DFT (r2SCAN) predicts that HgW3TaTi (space group P4/nmm) has a shear modulus μ of 83 GPa and a Young's modulus of 215 GPa.
the study of adsorption in BEEF-vdW (on RPBE's structures) gives the (001) facet of Au7Pd3 (space group C2/m) (slab: large) a BEEF-vdW error estimate for E_ads(O) of 0.25 eV, a BEEF-vdW ensemble standard deviation of the OOH adsorption energy of 0.34 eV and a standard deviation of E_ads(O) − E_ads(OOH) over the BEEF-vdW ensemble of 0.23 eV.
DFT (r2SCAN) gives the (112) facet of Mg9W12O2H2S24Br16 (space group C2) a specific surface energy of 0.5 J/m².
hybrid DFT (HSE06) gives Na3Lu4YAg2O10 (space group R-3m) a calculated Eg^dir of 4.53 eV.
r²SCAN, against HSE06's band edges predicts that a N_O center in hafnium(IV) oxide (space group Pca21) has a defect capture barrier Eb (classical) of 1.91 eV and an acceptor-related photoluminescence band maximum ħω_max of 3.17 eV.
r²SCAN+rVV10 predicts that the (11-23) facet of ordered Hf0.5Ti1.5S3 (space group R-3) has a work function of 4.6 eV.
r²SCAN+rVV10 predicts that Mo3As5Te2 (space group I4/mmm) has a formation energy from the elements of -0.2 eV/atom.
DFT (r2SCAN) predicts that SnTiMg2O6 (space group R3) has a bulk modulus of 166 GPa.
DFT (r2SCAN) gives V4Ta2O15 (space group P4/n) a formation energy from the elements of -2.7 eV/atom.
DFT (r2SCAN) gives the (100) facet of Rh2NiV5 (space group P-4m2) a specific surface energy of 2.5 J/m².
DFT (r2SCAN) gives the (100) facet of MnGe2O6 (space group Pbcn) a specific surface energy of 1.6 J/m².
BEEF-vdW predicts that Mo3NH3 (space group R-3m) has a calculated band gap Eg of 0.0 eV.
DFT-PBEsol predicts that SnCu4Ca (space group F-43m) (face: (1 0 0)) has an area-averaged γ of the equilibrium crystal shape (ECS) of 1.33 J/m², a particle flatness (Wulff model) of 1, an elongation of the equilibrium crystal habit of 1, a Wulff shape sphericity Ψ of 0.98, a 5 nm particle formation energy of -0.068 eV/atom and a relative area of the {100} form in the equilibrium morphology of 8 %.
DFT (r2SCAN) predicts that the (20-21) facet of diiron arsenide (space group P-62m) has a specific surface energy of 0.6 J/m².
DFT (r2SCAN) predicts that Pt7IrTi8Ge8 (space group Imm2) has a formation energy from the elements of -0.8 eV/atom.
DFT (r2SCAN) predicts that Ni16Ca6Si7 (space group Fm-3m) has a mean atomic volume of 14 Å³/atom.